Computed values

We ran TASK on cubic ZrMn4In in F-43m (AFM ↑↑↓↓) and found that its calculated E_gap is 0.00 eV.
When orthorhombic YHfNO2 in I2_12_12_1 (P = 20 GPa) is calculated with DFT-HSE06, the calculated E_gap is 3.78 eV.
We ran DFT-HSE06 on cubic PuPd3C in Pm-3m (remark: doubtful) and found that its minimum optical phonon frequency ω_min at the Γ point (imaginary modes negative) is -29.01 cm-1.
When rhombohedral ScZrP2 in R-3m is calculated with DFT (LDA), the DOS near E_F (about ±0.2 eV) is 0.378 states/eV per atom and the avg. Fermi velocity v_F is 6.234 10⁵ m/s.
We ran DFT-PBEsol on trigonal RaSb2O6 in P-31m and found that its Θ_D (elastic) is 329.7 K.
When monoclinic Ru7Al3 in C2/m (with the lattice vectors of Ru7Ga3) is calculated with DFT-HSE06, the DOS near E_F (about ±0.2 eV) is 0.355 states/eV per atom.
We ran rev-vdW-DF2 on triclinic PdS2Br6 in P-1 and found that its enthalpy of formation is -0.38 eV/atom.
When tetragonal RbCl2 in I4/mmm (+1.5% equibiaxial strain in (110)) is calculated with BEEF-vdW, the calculated E_gap is 2.98 eV.
When orthorhombic In4PAsSb2 in Aem2 is calculated with DFT-HSE06 (remark: doubtful: it includes the strain energy of another functional's geometry), the energy relative to the I-42m ordering is -14.90 meV per atom.
When CdI2-type silicon(IV) sulfide (P = 4 GPa) is calculated with HSE06+D3, the a-axis length is 3.222 Å, the c-axis length is 5.505 Å, the mass density is 3.094 g/cm³, the mean NN distance is 2.270 Å, the d_min(S–first shell) is 2.270 Å and the longest S–neighbour distance in the first coordination sphere is 2.270 Å. In experiments on SiS2 (orthorhombic, Ibam) at ambient pressure, the density is 2.02 g/cm³.
We ran SG4 on monoclinic Sn8Ge3Pb5 in Pm (remark: doubtful: it includes the strain energy of another functional's geometry) and found that its enthalpy of formation is 0.18 eV/atom.
We ran DFT-PBEsol on MgCdZn2Te4 in I-4m2 and found that its cell volume per atom is 24.7 Å³ per atom.